1. CsLaTe2 [R3m], (11-20) surface, 7.0 Å film: DFT-r2SCAN electron affinity 2.49 eV
2. Ag₂Cr₂S₆Sb [C2/m], substitutional Mn impurity at the Cr site (Mn_Cr), 1-in-6 replacement: DFT-r2SCAN net spin moment of the cell 16 μB, largest spin moment on one atom 3.691 μB
3. Y₆RuIn₂ intermetallic [P-62m], neutral In-on-Ru antisite defect (In_Ru), pure-element reservoirs, 54-atom supercell: DFT-PBEsol formation energy 0.24 eV
4. Mg3SSe2 [Immm], (001) surface, 11.4 Å film: BEEF-vdW ionization potential 5.28 eV
5. AsOYZn [R-3m], (11-20) face, d_slab = 9.8 Å: r²SCAN+D3(BJ)-ATM surface energy 1.04 J/m2
6. Sc₃Zr intermetallic [P-6m2], (11-20) face, d_slab = 6.5 Å: DFT-r2SCAN density of states within about 0.2 eV of the Fermi level 1.654 states/eV per atom
7. potassium calcium selenide (K₈CaSe₉) [Cm], large pair separation: DFT-HSE06 (remark: doubtful: it includes the strain energy of another functional's geometry) interaction energy of the pair (negative for attraction) -1.403 eV
8. cesium lithium mercury selenide (CsLiHgSe₂) [I-4m2]: DFT-PBEsol hole mass (harmonic mean over directions) 0.335 m_e, shear modulus (Hill average) 14.64 GPa, Young's modulus (Hill average) 36.72 GPa, elastic constant C11 55.16 GPa, elastic constant C12 10.04 GPa, elastic constant C13 15.28 GPa
9. NiAs-type AlP, neutral interstitial H atom (Hᵢ), 48-atom supercell: DFT (LDA) density of states within about 0.4 eV of the Fermi level 0.131 states/eV per atom
10. Sc2InS [R-3m], (11-20) surface, 3.5 Å film: r²SCAN+D3(BJ) surface energy 1.38 J/m2
11. zirconium antimonide (Zr₂Sb) [I4/mmm]: r²SCAN+SOC density of states within about 0.2 eV of the Fermi level 0.645 states/eV per atom
12. Zr₄PtGa₃ intermetallic [P4/mmm]: vdW-DF2 calculated band gap 0.00 eV